C9H14EuN3O10S3 (P-1, No. 2)
functional: r2SCAN+rVV10 shifted to the HSE06 gap
direct absorption onset at α = 10 μm⁻¹: 5.52 eV

potassium trichlorocuprate(I) (Pnma, No. 62)
functional: r2SCAN+rVV10 shifted to the HSE06 gap
direct absorption onset at α = 10 μm⁻¹: 5.17 eV

MgMn5O9F (P1, No. 1)
functional: r2SCAN+U shifted to the HSE06 gap
direct absorption onset at α = 10 μm⁻¹: 4.05 eV

CsMn3O6 (C2, No. 5)
functional: r2SCAN+U shifted to the HSE06 gap
direct absorption onset at α = 10 μm⁻¹: 4.36 eV

Li2TlMnCl8 (P-1, No. 2)
functional: r2SCAN+U shifted to the HSE06 gap
direct absorption onset at α = 10 μm⁻¹: 3.78 eV

LaO(O2) (Cmcm, No. 63)
functional: r2SCAN shifted to the HSE06 gap
direct absorption onset at α = 10 μm⁻¹: 2.15 eV
α_direct at λ = 589 nm: 9.6 per μm
ideal solar cell efficiency η (thickness L = 0.5 μm, direct absorption): 23.1 %

RbInSnCl4 (I4mm, No. 107)
functional: r2SCAN+rVV10 shifted to the HSE06 gap
direct absorption onset at α = 10 μm⁻¹: 2.74 eV

Ba4Cr2NbS9 (P321)
functional: r2SCAN shifted to the HSE06 gap
direct absorption onset at α = 10 μm⁻¹: 3.13 eV

K2Cu2NpTe4 (C2/m, No. 12)
functional: r2SCAN+rVV10 shifted to the HSE06 gap
direct absorption onset at α = 10 μm⁻¹: 1.65 eV
α_direct at λ = 589 nm: 15 per μm
ideal solar cell efficiency η (thickness L = 0.5 μm, direct absorption): 14.7 %

CaLa2Ta2N6 (I4/mmm)
functional: r2SCAN shifted to the HSE06 gap
direct absorption onset at α = 10 μm⁻¹: 2.57 eV

Rb2KPdF6 (I4/m, No. 87)
functional: r2SCAN shifted to the HSE06 gap
direct absorption onset at α = 10 μm⁻¹: 3.54 eV

TlCoNbSe3 (P21/m, No. 11)
functional: r2SCAN shifted to the HSE06 gap
direct absorption onset at α = 10 μm⁻¹: 1.15 eV

AgZrF5 (Immm, No. 71)
functional: r2SCAN shifted to the HSE06 gap
direct absorption onset at α = 10 μm⁻¹: 6.22 eV

BiMnO4 (Cmcm, No. 63)
functional: r2SCAN+U shifted to the HSE06 gap
direct absorption onset at α = 10 μm⁻¹: 2.99 eV

KAuUTe3 (Cmcm, No. 63)
functional: r2SCAN+rVV10 shifted to the HSE06 gap
direct absorption onset at α = 10 μm⁻¹: 2.14 eV

PbTe2 (Pnnm, No. 58)
functional: r2SCAN+rVV10 shifted to the HSE06 gap
direct absorption onset at α = 10 μm⁻¹: 1.13 eV